First-principles data

* wurtzite cadmium selenide: r2SCAN meta-GGA band edge's slope at 300 K (valence edge at a fixed lattice) 0.21 meV/K, band edge's zero point shift (valence edge at a fixed lattice) 32 meV, band edge's shift at 300 K (valence edge at a fixed lattice) 82 meV
* Ba4Te2SeS (space group #10): r2SCAN meta-GGA band edge's slope at 300 K (conduction edge at a fixed lattice) -0.12 meV/K, band edge's zero point shift (conduction edge at a fixed lattice) -40 meV, band edge's shift at 300 K (conduction edge at a fixed lattice) -62 meV
* SbB3O6 (space group C2): r2SCAN meta-GGA band edge's slope at 300 K (valence edge at a fixed lattice) 0.63 meV/K, band edge's zero point shift (valence edge at a fixed lattice) 329 meV, band edge's shift at 300 K (valence edge at a fixed lattice) 461 meV
* spinel magnesium orthogermanate: r2SCAN meta-GGA band edge's slope at 300 K (valence edge at a fixed lattice) 0.38 meV/K, band edge's zero point shift (valence edge at a fixed lattice) 337 meV, band edge's shift at 300 K (valence edge at a fixed lattice) 390 meV
* W2SeS3 (space group Pm): r2SCAN meta-GGA band edge's slope at 300 K (valence edge at a fixed lattice) 0.00 meV/K, band edge's zero point shift (valence edge at a fixed lattice) 1 meV, band edge's shift at 300 K (valence edge at a fixed lattice) 1 meV
* GaAlN2 (space group #26): r2SCAN meta-GGA band edge's slope at 300 K (valence edge at a fixed lattice) 0.17 meV/K, band edge's zero point shift (valence edge at a fixed lattice) 156 meV, band edge's shift at 300 K (valence edge at a fixed lattice) 182 meV
* orthorhombic lead(II) oxide: r2SCAN meta-GGA band edge's slope at 300 K (conduction edge at a fixed lattice) -0.21 meV/K, band edge's zero point shift (conduction edge at a fixed lattice) -79 meV, band edge's shift at 300 K (conduction edge at a fixed lattice) -117 meV
* AgCd2GaSe2S2 (space group #8): r2SCAN meta-GGA band edge's slope at 300 K (conduction edge at a fixed lattice) -0.11 meV/K, band edge's zero point shift (conduction edge at a fixed lattice) -28 meV, band edge's shift at 300 K (conduction edge at a fixed lattice) -49 meV
* PtIn6Ga2O8 (space group Fm-3m): r2SCAN meta-GGA band edge's slope at 300 K (valence edge at a fixed lattice) 0.52 meV/K, band edge's zero point shift (valence edge at a fixed lattice) 243 meV, band edge's shift at 300 K (valence edge at a fixed lattice) 360 meV
* CuAu-ordered InGaP2 (space group #115): r2SCAN meta-GGA band edge's slope at 300 K (conduction edge at a fixed lattice) -0.17 meV/K, band edge's zero point shift (conduction edge at a fixed lattice) -25 meV, band edge's shift at 300 K (conduction edge at a fixed lattice) -61 meV
* MgCd7Te8 (space group F-43m): r2SCAN meta-GGA band edge's slope at 300 K (conduction edge at a fixed lattice) -0.14 meV/K, band edge's zero point shift (conduction edge at a fixed lattice) -18 meV, band edge's shift at 300 K (conduction edge at a fixed lattice) -55 meV
* Ba3MgNb2O9 (space group P-3m1): r2SCAN meta-GGA band edge's slope at 300 K (conduction edge at a fixed lattice) -0.11 meV/K, band edge's zero point shift (conduction edge at a fixed lattice) -194 meV, band edge's shift at 300 K (conduction edge at a fixed lattice) -202 meV